Calculated properties

[rev-vdW-DF2] I adatom on Ni(111): d(I_ads–Ni_surf), shortest = 2.55 angstrom
[rev-vdW-DF2] cyclo[CH(SiI3)CHCHCHCH] adsorbed on Ni/Si-terminated NiSi(010) (axes b < a < c): d(I_ads–Ni_surf), shortest = 2.72 angstrom, d(C_ads–Ni_surf), shortest = 2.18 angstrom, d(C_ads–Si_surf), shortest = 1.92 angstrom, d_max(I-Si) within the adsorbate = 2.55 angstrom, d(Si–C) in the adsorbate = 1.89 angstrom, longest C-C bond length in the adsorbate = 1.56 angstrom